First-principles data

According to DD-RSH-CAM, Ba_B in Al7BN8 (space group Cm, monoclinic) (an ordered alloy) (remark: this charge state isn't settled) has a distance from the Ba atom to its nearest neighbour, N (charge +3) of 2.47 Å, a displacement of the Ba atom from the lattice site (charge +3) of 0.85 Å, a distance from the Ba atom to its nearest neighbour, N (charge +2) of 2.41 Å, a displacement of the Ba atom from the lattice site (charge +2) of 0.08 Å, a distance from the Ba atom to its nearest neighbour, N (charge +1) of 2.40 Å and a displacement of the Ba atom from the lattice site (charge +1) of 0.15 Å.